Compound, Symmetry, System, Method, Remark, Result
Ge3Sn3N8, R-3m, -, GGA-PBE, -, volume 12.0 Å³/atom
RuCuAl2, P4/mmm, "(110) surface, film thickness 6.4 Å", LDA, doubtful, density of states at the Fermi level 0.398 states/eV per atom
CdZn4S4Se, Cm, -, GLLB-SC, -, calculated band gap 2.66 eV
hafnium oxysulfide (HfOS), P213, "(001) surface, film thickness 11.3 Å", LDA, -, electron affinity 3.44 eV
Ge5SiN8, Pm, "neutral vacant nitrogen site (Vac_N) (site 2 of 8), 28 atoms/cell", GGA-PBEsol, -, mean outward shift of the defect site's first shell of neighbours -0.086 Å; largest shift of a host atom 0.221 Å
WMoS4, P-6m2, "neutral copper interstitial (Cu_i), 24 atoms/cell", PBE+D3(BJ), -, largest shift of a host atom 0.213 Å
In4GaSb5, Cm, "Zn substituting for In (site 3 of 4), 1 in 12", r²SCAN, doubtful: it includes the strain energy of another functional's geometry, substitution energy 0.56 eV
nadorite (PbSbO2Cl), -, "(100) surface, film thickness 11.4 Å", r2SCAN+rVV10, -, ionization potential 6.38 eV
InGaS2, P-3m1, "sheet, 2 layers", HSE06@PBE, -, calculated smallest direct gap 2.387 eV
HfZrTi6O16, P1, -, GGA-PBE, "doubtful: the cells may differ in a second way, such as a distortion that only some of them made, so their differences needn't come from the stated change", mean distance to the nearest neighbour 1.935 Å
silver (Ag), -, "(111) thin film, thickness ≈ 12 Å", PW91, -, density of states within about 0.2 eV of the Fermi level 0.278 states/eV per atom
NbW3, Cmmm, "(010) surface, film thickness 9.0 Å", GGA-PBE, -, work function 4.67 eV